DFT results

1. wurtzite ZnO (P63mc), S on O's site next to S on O's site, charge +1, spin 1/2, about Cs symmetry, nucleus: Zn with 3 O at 1.94 to 1.95 Å and 1 S at 2.29 Å, 2.29 Å from the atom with the most spin, mean of 2 alike: DD-PBE0 on HSE06 geometries (remark: this charge is never the stable one) quadrupole coupling constant of ⁶⁷Zn 18.7 MHz, site spin magnetisation (Voronoi-cell integration) 0.002 electrons